DFT results

TiN, (110) plane strained biaxially by -0.5% | DFT (PBE) | mean density of states in a window of roughly ±0.2 eV centred on EF: 0.427 states/eV per atom | average band velocity magnitude at EF: 6.947 10⁵ m/s | direction-averaged Drude plasma frequency: 7.655 eV | product of resistivity and electron mean free path, averaged over directions: 6.086 10⁻¹⁶ Ω m² | strain energy: 0.930 meV/atom | average in-plane normal stress (+ tensile, − compressive): -2.903 GPa; vs measured: unstrained TiN (Fm-3m): plasma energy 7 eV
CsCl-type LiPb | LAK | mean density of states in a window of roughly ±0.2 eV centred on EF: 0.347 states/eV per atom | average band velocity magnitude at EF: 14.41 10⁵ m/s
VNbC (I-4m2), on the lattice of VMoC | DFT-LDA | mean density of states in a window of roughly ±0.2 eV centred on EF: 0.834 states/eV per atom
ZrNbC (R3m) | revPBE | mean density of states in a window of roughly ±0.2 eV centred on EF: 0.669 states/eV per atom | average band velocity magnitude at EF: 3.825 10⁵ m/s
HfZrTiN3 (I4mm) | WC | mean density of states in a window of roughly ±0.2 eV centred on EF: 0.343 states/eV per atom
tetragonal Pt2Si, at p = 1.5 GPa | DFT (PBE) | mean density of states in a window of roughly ±0.2 eV centred on EF: 0.247 states/eV per atom | average band velocity magnitude at EF: 10.52 10⁵ m/s
SrAl2Ge2 (P-3m1), on the lattice of SrAl2Si2 | DFT (PBE) | mean density of states in a window of roughly ±0.2 eV centred on EF: 0.110 states/eV per atom
1T-LiTiS2 (P-3m1), +0.8% biaxial strain in the (11-20) plane | DFT-LDA | mean density of states in a window of roughly ±0.2 eV centred on EF: 0.478 states/eV per atom | average band velocity magnitude at EF: 3.968 10⁵ m/s | strain energy: 0.911 meV/atom | average in-plane normal stress (+ tensile, − compressive): 1.316 GPa
NaHg2 (Fd-3m) | DFT (r2SCAN) | mean density of states in a window of roughly ±0.2 eV centred on EF: 0.378 states/eV per atom
L11 PtCu, [0001] axis strained uniaxially by +4.5% | DFT (r2SCAN) (remark: doubtful) | mean density of states in a window of roughly ±0.2 eV centred on EF: 0.380 states/eV per atom
Rh (Fm-3m) | LDA (VWN) | mean density of states in a window of roughly ±0.2 eV centred on EF: 1.267 states/eV per atom | average band velocity magnitude at EF: 6.234 10⁵ m/s
Nb3ZrN4 (P-6m2) | optB88-vdW | mean density of states in a window of roughly ±0.2 eV centred on EF: 0.230 states/eV per atom